DFT results

Formula, Symmetry, Theory, Result
MoSe3, #38, HSE06, theoretical E_g^dir 0.78 eV
wolframite-type TaScO4, -, HSE06, theoretical E_g^dir 5.84 eV; mass per unit volume 6.91 g/cc; E_compound − E_competing phases -68 meV per atom
Mn2Cd3Te5, #119, HSE06, theoretical E_g^dir 2.27 eV
Li4SCl2, #121, r2SCANh, theoretical E_g^dir 3.96 eV; mass per unit volume 1.26 g/cc